WC gives a CaSnF₆(001) slab in Fm3̄m (film thickness 12.7 Å) (remark: doubtful: it includes the strain energy of another functional's geometry) a specific surface energy of 0.39 J m⁻².

CHGNet 0.3.0 (machine-learned potential) predicts that a DyAgSn(101̄0) slab in P6₃mc (film thickness 4.1 Å) has a specific surface energy of 0.70 J m⁻².

hybrid DFT (HSE06) predicts that a Ru₂RhCoAl₄(112̄0) slab in R3m (film thickness 6.2 Å) (remark: doubtful: it includes the strain energy of another functional's geometry) has a specific surface energy of 2.55 J m⁻².

rMS-RPBEl gives an ordered HgS₀.₄Te₀.₆(100) slab in I4̄m2 (film thickness 6.7 Å) (remark: doubtful: it includes the strain energy of another functional's geometry) a specific surface energy of 0.05 J m⁻².